{"formula": "ordered Hf0.5Zr0.5O2", "sg": "Pc", "case": "defect pair of a Si-on-Hf substitution and a Sr-on-Hf substitution, polar orthorhombic phase, Hf and Zr in alternate (001) planes, charge -1, spin 1/2, about C1 symmetry, nucleus: Hf with 7 O at 2.07 to 2.21 Å, 2.14 Å from the atom with the most spin", "xc": "PBEsol on HSE06 geometries", "remark": "this charge is never the stable one; the isotropic part lacks core polarization", "isotropic hyperfine coupling constant of ¹⁷⁷Hf [MHz]": -11.8, "dipolar ¹⁷⁷Hf hyperfine coupling constant T (A∥ = a_iso + 2T) [MHz]": -0.38}
{"formula": "monoclinic hafnium oxide", "sg": "P21/c", "case": "defect pair of a C-on-O substitution and a Mg-on-Hf substitution, charge +1, spin 1/2, on the O site with 3 Hf at a mean 2.08 Å, about C1 symmetry, nucleus: Hf with 6 O at 2.03 to 2.23 Å and 1 C at 2.40 Å, 2.4 Å from the atom with the most spin", "xc": "HSE", "remark": "the isotropic part lacks core polarization", "isotropic hyperfine coupling constant of ¹⁷⁷Hf [MHz]": 69.9, "dipolar ¹⁷⁷Hf hyperfine coupling constant T (A∥ = a_iso + 2T) [MHz]": 5.96}